First-principles data

Q: What does DFT (r2SCAN) give for LuPO₄ (P6₂22, No. 180)?
A: The crystal density is 5.48 g/cm3, the energy above the lowest-energy combination of other phases is 72 meV atom⁻¹ and the cohesive energy per atom is 6.37 eV atom⁻¹.
Measurements on LuPO4 (I41/amd) find a density of 6.53 g/cm³.

Task: estimate the DFT (r2SCAN) result for Heusler Au₂ZrIn (Fm3̄m, No. 225).
Answer: crystal density 12.84 g/cm3, energy above the lowest-energy combination of other phases 29 meV atom⁻¹, cohesive energy per atom 4.26 eV atom⁻¹ and N(EF) 0.31 per eV per atom

Task: estimate the r2SCAN+rVV10 result for HgV₂O₆ (C2/m, No. 12).
Answer: crystal density 6.11 g/cm3, energy above the lowest-energy combination of other phases 6 meV atom⁻¹ and cohesive energy per atom 5.17 eV atom⁻¹

Task: estimate the DFT (r2SCAN) result for RbNaMg₂F₆ (R3, No. 146).
Answer: crystal density 3.57 g/cm3 and cohesive energy per atom 4.54 eV atom⁻¹

Task: estimate the DFT (r2SCAN) result for Th₂PON (P3m1, No. 156).
Answer: crystal density 9.01 g/cm3, energy above the lowest-energy combination of other phases -18 meV atom⁻¹ and cohesive energy per atom 7.15 eV atom⁻¹

Task: estimate the DFT (r2SCAN) result for RbAu (P63/mmc).
Answer: crystal density 6.33 g/cm3, energy above the lowest-energy combination of other phases -10 meV atom⁻¹, cohesive energy per atom 2.41 eV atom⁻¹ and N(EF) 0.34 per eV per atom
In experiments on RbAu (CsCl type, Pm-3m), the density is 6.78 g/cm³.

Q: What does DFT (r2SCAN) give for Ru₂NbGa (I4/mmm, No. 139)?
A: The crystal density is 10.39 g/cm3, the energy above the lowest-energy combination of other phases is 19 meV atom⁻¹, the cohesive energy per atom is 6.03 eV atom⁻¹ and the N(EF) is 0.02 per eV per atom.

Q: What does r2SCAN+rVV10 give for TiH (Fm3̄m, No. 225)?
A: The crystal density is 4.49 g/cm3, the energy above the lowest-energy combination of other phases is 51 meV atom⁻¹, the cohesive energy per atom is 4.01 eV atom⁻¹ and the N(EF) is 0.77 per eV per atom.

Q: What does DFT (r2SCAN) give for Ca2ZnMoN4 (I-4)?
A: The crystal density is 4.15 g/cm3, the energy above the lowest-energy combination of other phases is 61 meV atom⁻¹ and the cohesive energy per atom is 4.67 eV atom⁻¹.

Task: estimate the DFT (r2SCAN) result for LiZr₂S₄ (P2/m, No. 10).
Answer: crystal density 3.70 g/cm3, energy above the lowest-energy combination of other phases 7 meV atom⁻¹, cohesive energy per atom 5.33 eV atom⁻¹ and N(EF) 0.35 per eV per atom

Q: What does DFT (r2SCAN) give for VNiB₃ (Cmcm, No. 63)?
A: The crystal density is 6.02 g/cm3, the energy above the lowest-energy combination of other phases is -3 meV atom⁻¹, the cohesive energy per atom is 6.15 eV atom⁻¹ and the N(EF) is 0.37 per eV per atom.

Task: estimate the DFT (r2SCAN) result for Li₂BeAs (P4/nmm, No. 129).
Answer: crystal density 2.44 g/cm3, energy above the lowest-energy combination of other phases 381 meV atom⁻¹, cohesive energy per atom 2.70 eV atom⁻¹ and N(EF) 0.19 per eV per atom

Q: What does DFT (r2SCAN) give for Na₃Al(PO₄)₂ (C2/c, No. 15)?
A: The crystal density is 3.17 g/cm3, the energy above the lowest-energy combination of other phases is -12 meV atom⁻¹ and the cohesive energy per atom is 5.21 eV atom⁻¹.

Q: What does r2SCAN+rVV10 give for Lu₂CCl₂ (R3̄m, No. 166)?
A: The crystal density is 7.18 g/cm3, the energy above the lowest-energy combination of other phases is -51 meV atom⁻¹ and the cohesive energy per atom is 5.78 eV atom⁻¹.

Task: estimate the DFT (r2SCAN) result for SrCu2O4 (Ibam).
Answer: crystal density 4.79 g/cm3 and cohesive energy per atom 4.45 eV atom⁻¹

Q: What does DFT (r2SCAN) give for BaCu₃Te₃ (P6₃/m, No. 176)?
A: The crystal density is 6.98 g/cm3, the energy above the lowest-energy combination of other phases is 105 meV atom⁻¹, the cohesive energy per atom is 3.49 eV atom⁻¹ and the N(EF) is 0.45 per eV per atom.

Q: What does r2SCAN+rVV10 give for Cs₂PtTe₂ (Immm, No. 71)?
A: The crystal density is 6.35 g/cm3, the energy above the lowest-energy combination of other phases is -49 meV atom⁻¹ and the cohesive energy per atom is 3.52 eV atom⁻¹.

Q: What does r2SCAN+D4 give for rhombohedral BN?
A: The crystal density is 2.32 g/cm3 and the energy above the lowest-energy combination of other phases is -1248 meV atom⁻¹.
As measured, BN (R3m) has a density of 2.29 g/cm³ (r-BN).

Task: estimate the DFT (r2SCAN) result for LiHF₂ (R3̄m, No. 166).
Answer: crystal density 2.30 g/cm3, energy above the lowest-energy combination of other phases -19 meV atom⁻¹ and cohesive energy per atom 3.88 eV atom⁻¹
In the lab, LiHF2 (R-3m) shows a density of 2.22 g/cm³.

Q: What does DFT (r2SCAN) give for MgCd (Pm3̄m, No. 221)?
A: The crystal density is 5.42 g/cm3, the cohesive energy per atom is 1.48 eV atom⁻¹ and the N(EF) is 0.314 per eV per atom.

Q: What does DFT (r2SCAN) give for AgCuSe (P4/nmm, No. 129)?
A: The crystal density is 7.90 g/cm3, the energy above the lowest-energy combination of other phases is 52 meV atom⁻¹, the cohesive energy per atom is 3.20 eV atom⁻¹ and the N(EF) is 0.07 per eV per atom.
Experimentally, it has a density of 7.91 g/cm³ (tetragonal).

Task: estimate the DFT (r2SCAN) result for Na₆TiSi₂O₉ (Cmc2₁, No. 36).
Answer: crystal density 2.70 g/cm3, energy above the lowest-energy combination of other phases 15 meV atom⁻¹ and cohesive energy per atom 5.13 eV atom⁻¹

Task: estimate the r2SCAN+rVV10 result for Li₃AlSb₂ (Ibam, No. 72).
Answer: crystal density 3.73 g/cm3, energy above the lowest-energy combination of other phases 33 meV atom⁻¹ and cohesive energy per atom 2.92 eV atom⁻¹

Task: estimate the DFT (r2SCAN) result for CsLiWO₄ (I4̄, No. 82).
Answer: crystal density 4.46 g/cm3, energy above the lowest-energy combination of other phases -25 meV atom⁻¹ and cohesive energy per atom 5.51 eV atom⁻¹

Q: What does r2SCAN+rVV10 give for PdBr₂ (Pnnm, No. 58)?
A: The crystal density is 5.42 g/cm3, the energy above the lowest-energy combination of other phases is 34 meV atom⁻¹ and the cohesive energy per atom is 2.84 eV atom⁻¹.
Experiment gives PdBr2 (P21/c) a cohesive energy of 2.47 eV per atom (heats of formation). Experiment gives PdBr2 (monoclinic, P21/c) a density of 5.173 g/cm³ (289 K).

Q: What does r2SCAN+rVV10 give for CsCl-type TlI (Pm3̄m, No. 221)?
A: The crystal density is 7.50 g/cm3, the energy above the lowest-energy combination of other phases is 9 meV atom⁻¹ and the cohesive energy per atom is 2.62 eV atom⁻¹.
Experiment gives it a density of 7.45 g/cm³ (cubic, calculated from crystal structure) and a cohesive energy of 98.9 kcal/mol (CsCl type).

Q: What does DFT (PBEsol) give for ThZnSi (P6̄m2, No. 187)?
A: The crystal density is 8.83 g/cm3 and the N(EF) is 0.19 per eV per atom.

Task: estimate the DFT (r2SCAN) result for La₅Ga₃ (I4/mcm, No. 140).
Answer: crystal density 6.27 g/cm3, energy above the lowest-energy combination of other phases 17 meV atom⁻¹, cohesive energy per atom 4.06 eV atom⁻¹ and N(EF) 0.91 per eV per atom

Q: What does DFT (r2SCAN) give for alpha-NaNH₂ (Fddd, No. 70)?
A: The crystal density is 1.44 g/cm3, the energy above the lowest-energy combination of other phases is -84 meV atom⁻¹ and the cohesive energy per atom is 3.05 eV atom⁻¹.
Measurements on NaNH2 (Fddd) find a density of 1.39 g/cm³ (298 K).

Q: What does DFT (r2SCAN) give for LaMgCuP₂ (P3m1, No. 156)?
A: The crystal density is 4.65 g/cm3, the energy above the lowest-energy combination of other phases is -16 meV atom⁻¹ and the cohesive energy per atom is 4.32 eV atom⁻¹.

Task: estimate the DFT (r2SCAN) result for Na₃Sb₂Br₉ (C2, No. 5).
Answer: crystal density 3.57 g/cm3, energy above the lowest-energy combination of other phases 59 meV atom⁻¹ and cohesive energy per atom 2.56 eV atom⁻¹

Q: What does DFT (r2SCAN) give for Ti2TaC3 (Immm)?
A: The crystal density is 8.26 g/cm3, the energy above the lowest-energy combination of other phases is -4 meV atom⁻¹, the cohesive energy per atom is 7.65 eV atom⁻¹ and the N(EF) is 0.25 per eV per atom.